DFT results

* NbO8TaVW (No. 44): r2SCAN (remark: doubtful: it includes the strain energy of another functional's geometry) mixing enthalpy with respect to Imm2 Ta2NbWO8 and Imm2 V2NbWO8 12.58 meV atom⁻¹